formula, symmetry, case, theory, remark, result
C6Hf5Ta(010), C2/m, 4.9 Å slab, GGA-PBEsol, -, DOS within ~0.2 eV of EF 0.450 states/eV per atom
Ge7SSe2Te4, Cm, "neutral selenium vacancy (6-fold site), pure-element reservoirs, 42-atom supercell", GGA-PBEsol, -, energy of formation 2.5 eV
Cr2STe5Ti, Cm, -, PET-OMat-S (machine-learned potential), doubtful: it includes the strain energy of another functional's geometry, E_form -0.4 eV atom⁻¹
AgSe3Sn2Te, R-3m, "neutral nitrogen interstitial, pure-element reservoirs, 28-atom supercell", PET-MAD-S 1.6 (machine-learned potential), -, energy of formation 1.9 eV
MgPb3S2Se2, R3m, "(11-20) surface, 4.1 Å film", r²SCAN, -, conduction band minimum below the vacuum level 2.7 eV
SrLa3Rh8, R3m, "neutral Rh vacancy (site 1 of 4), 36-atom cell", BEEF-vdW, -, DOS within ~0.4 eV of EF 0.752 states/eV per atom
iridium, -, -, HSE, -, DOS within ~0.4 eV of EF 0.664 states/eV per atom
Ca2MgPd2, Immm, -, vdW-DF-cx, -, DOS within ~0.2 eV of EF 0.415 states/eV per atom
In3La5O, Fmmm, "substitutional tin on the indium site (9-fold site), 1-in-12 replacement", GGA-PBEsol, -, DOS within ~0.4 eV of EF 1.026 states/eV per atom
Au4InPd, C2/m, -, GGA-PBEsol, -, DOS within ~0.2 eV of EF 0.302 states/eV per atom; Hill-averaged shear modulus GH 31.19 GPa; E_VRH 87.85 GPa; VRH Poisson's ratio 0.408; polycrystalline longitudinal sound velocity 3.505 km/s; transverse wave speed cT in a polycrystalline solid 1.381 km/s
GeMoPt2Si2, -, "(010)-cut slab, thickness ≈ 9 Å, indices referred to the ordered cell, Ni substituted for the outermost Si", r²SCAN, -, DOS within ~0.2 eV of EF 0.850 states/eV per atom
lithium antimony hexafluoride(10-10), R-3, 4.5 Å slab, PBEsol+D3(BJ), doubtful: it includes the strain energy of another functional's geometry, E_surf 1.5 J m-2
RuCo2Ni3Al6, Pmm2, -, r²SCAN, -, DOS within ~0.4 eV of EF 0.339 states/eV per atom; DOS spin polarization near EF 15.04 %; maximum atom-resolved spin moment 0.952 μB
Cd2SeTe, Pmc21, "(110) surface, 11.5 Å film", DFT-LDA, -, computed smallest valence-to-conduction band gap at the same k-point 1.065 eV
copper monoxide(100), I4/m, 6.8 Å slab, GGA-PBEsol, -, E_surf 0.6 J m-2
At2Cl2Cs2Pb, I4/mmm, "neutral hydrogen interstitial, pure-element reservoirs, 35-atom supercell", r²SCAN, -, energy of formation 2.1 eV